DFT results

A N(O) center in corundum (alumina) (neutral, 1 unpaired electron) was studied in HSE06, where its on-site force constant of N (softest direction) equals 10.7 eV/Å², its on-site force constant of N (intermediate direction) equals 19.2 eV/Å² and its on-site force constant of N (stiffest direction) equals 25.6 eV/Å².